First-principles data

crystal, system, method, remark, transition level above valence band of β-Ga2O3 (+1/0) [eV]
W on Ga's site near the interface of amorphous SiO2 on β-Ga2O3(-201), 2.6 Å into the β-Ga2O3 from interface 1, r2SCAN, one site in one model; one charge is only metastable, 3.17
O_i near the interface between amorphous Al2O3 and β-Ga2O3(-201), "4.2 Å into the β-Ga2O3 from interface 1, bonded to 2 O at charge +2, bonded to 3 Ga at charge -2", r2SCAN, one site in one model; its depth differs with its charge; the same calculation in HSE06 missed its lab check, 0.64